First-principles data

Formula, Space group, Theory, Shear modulus μ [GPa], Modulus of elasticity in tension [GPa]
rhombohedral Th3N4, R-3m, r²SCAN, 52, 140
orthorhombic Mn2Ni, Pnma, r²SCAN, 58, 149
orthorhombic ReMn2B, Cmcm, r²SCAN, 135, 332
tetragonal Ga2GeSe, I-42d, GGA-PBEsol, 32, 81
TmNiSn, Pnma, r²SCAN, 47, 122
cubic Sr3Ni4Zn4, I-43m, r²SCAN, 31, 80
Sr2Ga3, Immm, r²SCAN, 21, 54
monoclinic MoP4, C2/c, r²SCAN, 105, 253